First-principles data

crystal  symmetry  case  functional  remark  result
rhombohedral InScS2  R3m  -3.6% biaxial strain in (0001), no Poisson relaxation  hybrid DFT (HSE06)  -  computed smallest direct gap 1.927 eV; energy relative to the unstrained cell 24.04 meV/atom; mean in-plane stress, positive in tension -4.962 GPa
Cd2SiO4  P-3m1  on the lattice of Zn2SiO4  hybrid DFT (HSE06)  -  computed smallest direct gap 4.132 eV
orthorhombic TiGeSi2O8  Immm  under biaxial strain of +1.6% in the (001) plane  DFT (LDA)  -  computed smallest direct gap 1.488 eV
rhombohedral PdSrH6  R-3m  uniaxially strained by -0.75% along [0001]  revPBE0  -  computed smallest direct gap 4.234 eV
monoclinic RhBa4AsBrCl  P2/m  -  PBEsol0  -  computed smallest direct gap 2.064 eV
rhombohedral AlYLa2O6  R-3  -  DFT-PBEsol  -  computed smallest direct gap 4.339 eV
BeZn2Se3  P3m1  at 1 GPa  HISS  -  computed smallest direct gap 3.572 eV
B2NP  P3m1  -  DFT (LDA)  doubtful: the gap is so narrow that the bands may be crossed or inverted  computed smallest direct gap 1.083 eV
InAsO4  Cmcm  -  hybrid DFT (HSE06)  -  computed smallest direct gap 3.595 eV
orthorhombic BiTaGa2O8  Cmmm  -  LC-ωPBE  -  computed smallest direct gap 7.132 eV
rhombohedral Hf3Ge3N8  R-3m  under biaxial strain of -3% in the (11-20) plane  WC  -  computed smallest direct gap 1.427 eV
monoclinic Zn2OS  Cm  -  evGW0@r²SCAN  -  computed smallest direct gap 2.531 eV